First-principles data

## lithium monophosphide [P21/c, #14]
r²SCAN results
electron effective mass: 0.53 m₀

## CdAgKSe2 [Cmme, #67]
r2SCAN+rVV10 results
electron effective mass: 0.28 m₀

## Rh2MoO6 [P42/mnm]
HSE06 with spin–orbit coupling results
electron effective mass: 0.77 m₀

## SnP3O9 [P-6c2]
r²SCAN results
electron effective mass: 1.50 m₀

## RbSr2OsO5 [Immm]
r²SCAN results
electron effective mass: 2.00 m₀

## SnCa3Cl8 [R-3m, #166]
r2SCAN+rVV10 results
electron effective mass: 1.60 m₀

## ReNaRb2O4 [I-4, #82]
r²SCAN results
electron effective mass: 1.80 m₀

## RbTl2TmI6 [R3]
r2SCAN+rVV10 results
electron effective mass: 2.60 m₀

## Ga2CoNa2O6 [C2/m, #12]
r2SCAN+U results
electron effective mass: 9.90 m₀

## U3MnK2O12 [R-3m, #166]
r2SCAN+U results
electron effective mass: 5.90 m₀

## C7H8CuN4S2 [P-1]
r2SCAN+rVV10 results
electron effective mass: 18.00 m₀

## Tl2BaMoCl8 [P2/m]
r2SCAN+U+rVV10 results
electron effective mass: 2.10 m₀

## titanium(III) metaphosphate [Cc, #9]
r2SCAN+U results
electron effective mass: 6.40 m₀

## Na3Cu3As2 [R-3m]
r²SCAN results
electron effective mass: 0.18 m₀

## RuO2F [Pnna]
r²SCAN results
electron effective mass: 6.30 m₀

## CoTl3Cl5 [I4/mcm, #140]
r2SCAN+U+rVV10 results
electron effective mass: 5.00 m₀

## RhAgF4 [Cmmm, #65]
r²SCAN results
electron effective mass: 5.70 m₀

## phosphonium bromide [P4/nmm, #129]
r2SCAN+rVV10 results
electron effective mass: 0.48 m₀

## ZnBeNaAs2 [C2/m, #12]
r²SCAN results
electron effective mass: 0.41 m₀

## LiPF [P-3m1, #164]
r2SCAN+rVV10 results
electron effective mass: 0.35 m₀

## Sc3Cu2CsSe6 [C2/m, #12]
r²SCAN results
electron effective mass: 0.83 m₀

## NdBrCl2 [P21/m, #11]
r2SCAN+rVV10 results
electron effective mass: 1.20 m₀

## PuBrF2 [Cmcm, #63]
r²SCAN results
electron effective mass: 17.00 m₀

## vanadyl molybdate [Cm, #8]
r2SCAN+U results
electron effective mass: 2.60 m₀